DFT results

TASK gives Si on C's site near the interface of nitrided SiO2 on the polar faces of 4H-SiC (3.1 Å into the 4H-SiC from interface 2, the C face, (000-1), of 4H-SiC against nitrided SiO2, at a site bonded to 4 Si) (remark: one site in one model; the same calculation in HSE06 missed its lab check) a thermodynamic charge-state transition energy (0/-2) measured from the valence band top of 4H-SiC of 2.02 eV.
ωB97M-V//ωB97X-D3(BJ) predicts that the gas-phase dissociation MgCp(CF3)⁺ → Mg(CF3) + Cp⁺ (remark: not checked against measurements) has a dissociation energy at 0 K of 3.07 eV.
optB88-vdW//rev-vdW-DF2 gives CH$_3$OH adsorbed on Mo(321) with an I precoverage of 5.4 nm⁻² (in-plane cell area 1.11 nm²) (remark: the same calculation in rev-vdW-DF2 missed its lab check on clean surfaces) an adsorbate binding energy (negative = attractive) of -0.48 eV and a change in E$_{ads}$ with respect to the pristine surface (positive = less strongly bound) of 0.57 eV.
DFT (r2SCAN) gives an extra Zn atom in amorphous Ta3N5 (charge +2, mean over cells' lowest sites) (remark: this method missed its lab check; a learned potential made the glass) a d$_{min}$(Zn–X), X = any neighbouring atom of 2.00 Å.
r²SCAN with HSE06 band edges predicts that Pb on La's site in cubic La2O3 (Ia-3) (on the 8a site with 6 O neighbours at a mean 2.45 Å) (remark: spin-orbit coupling matters here, and is left out; r2SCAN misplaces the host's 4f levels; a charge may not be stable; the host's gap may be too narrow; this method missed its lab check) has a trap level E$_t$ − E$_v$ (−/2−) of 4.49 eV, a trap depth E$_c$ − E$_t$ (−/2−) of 0.43 eV, a trap level E$_t$ − E$_v$ (2−/3−) of 4.60 eV and a trap depth E$_c$ − E$_t$ (2−/3−) of 0.33 eV.
rev-vdW-DF2 gives the HCOOH* → COOH* + H* step on rhodium(111) carrying 2.5 preadsorbed N,N'-dimethylacetamidinate (Me-amd) ligands per nm² (1.57 nm² cell, Me-amd: N,N'-dimethylacetamidinate) (remark: this method missed its lab check on clean surfaces' barriers; the barrier may be too high, as the path starts above the reactants' lowest state; the clean surface's value is doubtful; the clean surface's cell may differ in width) a change in transition-state energy from the clean surface, with both energies relative to the gas of -0.20 eV.
rev-vdW-DF2//r²SCAN+rVV10 predicts that the reaction O-H* + Hf(NMe2)4 → O-Hf(NMe2)3* + HNMe2 (first ligand exchange) on hydroxylated rutile SnO$_2$(110) with 4.7 on-top OH and 4.7 bridging OH per square nanometre (A = 1.29 nm² per surface cell) (remark: not checked against measurements; sensitive to the slab's thickness) has a reaction energy excluding product desorption (separated reactants to adsorbed products) of -1.89 eV.
rev-vdW-DF2 predicts that an ordered monolayer of the alkyne C8H6 (R-C≡CH → RCC* + ½ H2, R = phenyl) on bare TiN(100) (3.2 molecules per nm², 2 per cell) (remark: this kind of calculation missed its lab check; such changes were mostly too negative) has a work function change upon coating of 0.93 eV.